Compound; Space group; Theory; Average effective mass of holes [m₀]
double perovskite Ba2YSbO6; Fm-3m; r2SCAN, averaged at 300 K, over all directions; 2.19
ZnIn2SnO6; R3; r2SCAN+rVV10, averaged at 300 K; 4.40
In₄SnS₄; Pa3̄, no. 205; r2SCAN, averaged at 300 K, over all directions; 1.58
BaS3; P-421m; r2SCAN+rVV10, averaged at 300 K; 1.51
K₂PbCr₂O₈; R3̄m, no. 166; r2SCAN+rVV10, without spin-orbit coupling, averaged at 300 K, over all directions; 5.55
ordered Mg₀.₈Hg₀.₂S; I4̄, no. 82; r2SCAN, averaged at 300 K, over all directions; 1.75
Dy₂TeS₂; Immm, no. 71; r2SCAN, without spin-orbit coupling, averaged at 300 K, over all directions; 0.58
Mg₃WN₄; Pmn2₁, no. 31; r2SCAN, averaged at 300 K, over all directions; 2.22
Ge₃N₄; P31c, no. 159; r2SCAN+rVV10, without spin-orbit coupling, averaged at 300 K, over all directions; 1.47
Cd₄BeTe₅; I4̄, no. 82; r2SCAN, without spin-orbit coupling, averaged at 300 K, over all directions; 0.62